Calculated properties

Compound  Space group  System  Functional  Remark  Result
gas-phase dissociative electron attachment e⁻ + ZnCl(acac) → ZnCl + acac⁻  -  acac: acetylacetonato  B2GP-PLYP-D3(BJ)//ωB97X-D3(BJ)  not checked against measurements  reaction threshold energy from thermochemistry at 0 K 1.45 eV
gas-phase reaction SiCl3N(C(CH3)(NCH3))(CH3) → SiCl3NC(CH3)(NCH3) + CH3  -  -  a collision-limit estimate on ωB97M(2)//PBE0-D3(BJ) with Lindemann falloff  not checked against measurements  log10(k_max / s⁻¹) at 300 °C in 100 Pa N2, with k_max an upper bound on the rate constant -13.8
BN  F-43m  interstitial As, charge -1, no free-carrier scattering, 1e20 defects/cm³  PBEsol (partly with r2SCAN force constants) + T-matrix and Boltzmann transport  the same calculation in r2SCAN missed its lab check on dopants that give free carriers; the defect's scattering is probably a little low; from a small supercell, whose images affect the defect strongly  ⟨τ_ph-def⁻¹⟩ at 3 THz (IFC perturbation only) 0.44 ns⁻¹; ⟨τ_ph-def⁻¹⟩ at 4 THz (IFC perturbation only) 1.6 ns⁻¹; ⟨τ_ph-def⁻¹⟩ at 6 THz (IFC perturbation only) 18 ns⁻¹; ⟨τ_ph-def⁻¹⟩ at 8 THz (IFC perturbation only) 190 ns⁻¹; ⟨τ_ph-def⁻¹⟩ at 12 THz (IFC perturbation only) 200 ns⁻¹; ⟨τ_ph-def⁻¹⟩ at 16 THz (IFC perturbation only) 160 ns⁻¹
coincidence interface of Mo(110) with two sheets of graphene  -  supercell with 16:22 surface unit cells, rotation angle 6.2°, in-plane strains in graphene of -0.1% and -2.6%  RPBE+D4  not checked against measurements; an idealized interface; a lower structure may exist; its dispersion energy is unsure  cleavage energy within the Mo, with the interfacial Mo layer remaining attached 7.05 J/m²
amorphous indium-zinc oxide (1:2 In:Zn)  -  Zn atom (neighbours O at 1.95, 1.99, 2.06 and 2.09 Å; nearest metal Zn at 2.89 Å), defect-free, melt-quenched sample 1  r2SCAN ΔSCF  not checked against measurements; a learned potential made the glass  Zn 2p core-level binding energy shift relative to the Zn average in the defect-free film 0.35 eV
an isolated pair of neutral Na and Ga atoms  -  lowest electronic state found  scalar-relativistic r2SCAN  -  energy gap between the two lowest electronic configurations found at 2.6 Å 0.24 eV
clean (110) surface of tungsten  -  reaction HfCl4 → HfCl3* + Cl* at a full inhibitor layer of butanethiol (bound by BuSH → C4H9* + S* + ½ H2; 2.7 per nm²), less one molecule per cell,, in-plane cell area 1.48 nm²  r2SCAN+rVV10  an unconfirmed saddle  Bader net atomic charge of the reacting W at the saddle point 0.09 e; Bader net atomic charge of the reacting Hf at the saddle point 2.07 e; Bader net atomic charge of the reacting Cl at the saddle point -0.66 e
a-InGaZnO (In:Ga:Zn = 1:3:6)  -  Zn atom (bonded to 4 O; 3.80 Å from the defect) at an O vacancy holding one H (charge +1; as H on metal; the missing O was bonded to 1 In and 2 Zn; nearest metals Zn at 1.9 Å, In at 2.1 Å, Zn at 2.4 Å, Zn at 3.0 Å and Zn at 3.0 Å)  DFT (r2SCAN)  such values missed their lab check; a learned potential made the glass  C_Q (e²qQ/h) of ⁶⁷Zn 14.7 MHz; quadrupole asymmetry parameter η 0.88